GGA-PBEsol gives BiGaTe3 (space group R3m) (on the lattice of BiSbTe3) (remark: doubtful: it relaxed to a cell whose proportions differ from the given one's by over 8%) a density of states within about 0.2 eV of the Fermi level of 0.659 states/eV per atom. GAM predicts that Pd2CuSn4 (space group R-3m) has a density of states within about 0.2 eV of the Fermi level of 0.406 states/eV per atom. HSE06 hybrid DFT predicts that ZrTa3C3Si (space group R3m) has a density of states within about 0.2 eV of the Fermi level of 0.417 states/eV per atom. HSE06 hybrid DFT predicts that Ti2Ni2Au (space group P4/mbm) has a density of states within about 0.2 eV of the Fermi level of 0.353 states/eV per atom. rev-vdW-DF2 predicts that 1T-titanium diselenide (under uniaxial strain of +1.5% in the [1-100] direction) has a density of states within about 0.2 eV of the Fermi level of 0.337 states/eV per atom, a mean Fermi velocity of 3.603 10⁵ m/s, an energy relative to the unstrained cell of 1.318 meV/atom and a uniaxial stress, positive in tension of 1.496 GPa. GGA-PBEsol gives Ru3PtNiAl5 (space group P4mm) (+4.5% shear strain between [001] and [100]) a density of states within about 0.2 eV of the Fermi level of 0.431 states/eV per atom, an energy relative to the unstrained cell of 9.317 meV/atom and a shear stress of 5.080 GPa. HSE03 gives Sc<sub>3</sub>Au<sub>4</sub> (space group #139) a density of states within about 0.2 eV of the Fermi level of 0.619 states/eV per atom. HSE06+D3(BJ) predicts that tantalum(IV) sulfide (space group #166) (under 6 GPa) has a density of states within about 0.2 eV of the Fermi level of 0.360 states/eV per atom and a mean Fermi velocity of 7.077 10⁵ m/s.